Simulation summary

* alpha-quartz SiO<sub>2</sub> (P3<sub>2</sub>21), V<sub>O</sub>–Hf<sub>Si</sub> pair, overall spin moment 0 μB when the defect charge is +2, 1 μB when it is +1, metastable arrangement when it is +1: HSE06 (remark: it has rearranged away from the named sites; one charge is never the lowest (negative U); an unsure charge correction) mass-weighted displacement ΔQ between the charge states (+2/+1) 23.66 amu^½ Å, largest displacement of an atom between the charge states (+2/+1) 1.69 Å
* wurtzite GaN, Li<sub>Ga</sub> defect, M<sub>tot</sub> = 1 μ_B at q = -1, M<sub>tot</sub> = 0 μ_B at q = -2: DD-r²SCAN mass-weighted displacement ΔQ between the charge states (-1/-2) 1.84 amu^½ Å, largest displacement of an atom between the charge states (-1/-2) 0.25 Å
* HfO2 (Pca21), vacancy of O, on the O site with 4 Hf neighbours at a mean 2.18 Å, net spin 0 μB at charge +2 and 1 μB at charge +1, in a metastable form at charge +1: DD-r²SCAN mass-weighted displacement ΔQ between the charge states (+2/+1) 5.28 amu^½ Å, largest displacement of an atom between the charge states (+2/+1) 0.30 Å
* 4H-SiC, B<sub>C</sub> defect, k configuration on the C sublattice, M(q = 0) = 1 μ_B, M(q = -1) = 0 μ_B: HISS mass-weighted displacement ΔQ between the charge states (0/-1) 0.83 amu^½ Å, largest displacement of an atom between the charge states (0/-1) 0.08 Å